{"formula": "gas-phase formation of SnH2Cl2 and HCl from SnHCl3 and H2 by protonolysis", "xc": "CCSD(T)//ωB97X-D3(BJ)", "remark": "the same calculation in ωB97M-V missed its lab check on activation energies; its basis overbinds saddles with such heavy atoms, so the barrier is probably too low", "activation enthalpy at 298 K (from separated reactants, singlet path) [kJ/mol]": 192.1}